DFT results

Compound & Symmetry & System & Method & Remark & Result \\
\hline
O3SiSr & Pm-3m, cubic & Ir(Si), x_Ir = 12.5% & DD-r²SCANH & - & total spin magnetic moment of the cell 1 μB \\
Cl6In2KLa & R3, rhombohedral & neutral V(Cl) (site 2 of 2), 30-atom supercell & r²SCAN & - & total spin magnetic moment of the cell 1 μB; maximum local spin moment 0.142 μB \\
polar orthorhombic O2Zr & - & Sb(Zr), substituted fraction x = 1/16 & LDA & - & total spin magnetic moment of the cell 1 μB; maximum local spin moment 0.449 μB \\
CaSnSr & P31m, trigonal & neutral V(Sn) (next to 6 Ca and 3 Sr), 27-atom supercell & MS2 & doubtful: the moment doesn't fit the electron count, so bands are partly filled on this k-mesh & total spin magnetic moment of the cell 1.75 μB; maximum local spin moment 0.061 μB \\
SrCaNI & P63mc & neutral I vacancy, 32-atom cell & MGGAC & - & total spin magnetic moment of the cell 1 μB; maximum local spin moment 0.015 μB \\
AlCrGa2O6 & R3, rhombohedral & neutral Al(Cr), 40-atom supercell & PBEsol & - & total spin magnetic moment of the cell 9 μB; maximum local spin moment 2.499 μB \\
Al5Ga2Sb7 & R3m, rhombohedral & Pb(Al) (site 3 of 5), x_Pb = 20% & N12 & doubtful & total spin magnetic moment of the cell 0.223 μB; maximum local spin moment 0.034 μB \\
BiO6ScZn2 & R3, rhombohedral & Au(Zn) (site 2 of 2), substituted fraction x = 1/8 & r²SCAN & - & total spin magnetic moment of the cell 1 μB; maximum local spin moment 0.472 μB \\